{"compound": "reaction Ru(dmbd)(CO)3* → Ru(CO)3* + dmbd* on Ru(0001) precovered with 10.1 H per nm²", "system": "1.59 nm² cell, dmbd: 2,3-dimethylbutadiene", "method": "optB88-vdW//rev-vdW-DF2", "remark": "the same calculation in rev-vdW-DF2 missed its lab check on clean surfaces' barriers; the search may have missed a lower arrangement of the layer; a lower path may have been missed; only an estimate, as no saddle converged", "activation barrier from the adsorbed reactant [eV]": 0.79, "energy of the transition state relative to the gas-phase reactant [eV]": -2.25}
{"compound": "reaction Mo(CH2CHCH2)Cp(CO)2* → Mo(cyclo[CCHCHCHCH])(CH2CHCH2)(CO)2* + H* on Mo(110) precovered with 1.7 CH2CHCH2 per nm²", "system": "slab cell with a surface area of 1.75 nm²", "method": "r²SCAN+rVV10//rev-vdW-DF2", "remark": "the same calculation in rev-vdW-DF2 missed its lab check on clean surfaces' barriers; an adsorbed state may be short-lived", "activation barrier from the adsorbed reactant [eV]": 1.19}